* CsPbErBr6 (space group P312): r²SCAN+rVV10 (remark: 4f levels left out) calculated bandgap energy 4.4 eV
* Ca5YPd6 (space group Cmmm): r2SCAN average Bader charge of Ca 1.33 e, average Bader charge of Y 1.67 e, average Bader charge of Pd -1.39 e
* La2MnSb4 (space group P-4m2): r²SCAN+rVV10 bulk modulus K 60 GPa
* Eu4NiTi3O12 (space group P-1): r²SCAN+U dNN(Ti–O) 1.91 Å, dNN(Ni–O) 2.05 Å, dNN(Eu–O) 2.37 Å
* CmIrO4 (space group P21/c): r2SCAN O 2p PDOS per atom integrated over occupied states 4.8, occupied O 2p band centre relative to EF -3.97 eV
* Ti6CN (space group P-31c): r2SCAN electric field gradient Vzz at N -0.20 ×10²¹ V/m², electric field gradient asymmetry η at the nitrogen nucleus 0.00, magnitude of e²qQ/h at the N site 0.100 MHz, highest pure quadrupole resonance frequency of nitrogen 0.075 MHz
* Ni2Pd3Au (space group P4/mmm): r2SCAN electric field gradient Vzz at Ni 5.09 ×10²¹ V/m², electric field gradient asymmetry η at the nickel nucleus 0.00, magnitude of e²qQ/h at the Ni site 19.9 MHz, highest pure quadrupole resonance frequency of nickel 9.97 MHz
* NbNiCu (space group Immm): r2SCAN shortest Cu–Cu distance 2.41 Å, dNN(Ni–Cu) 2.41 Å, shortest Nb–Nb distance 2.58 Å